First-principles data

At the r2SCAN level, ordered Rb₂Se₀.₅Te₀.₅ [R-3m] shows an a of 5.872 Å, a c-axis lattice parameter of 28.76 Å, a density ρ of 3.182 g cm⁻³, a ⟨dNN⟩ of 3.528 Å, a shortest bond length from Se to its first coordination sphere of 3.470 Å and a maximum first-shell Se–neighbour separation r_max of 3.558 Å.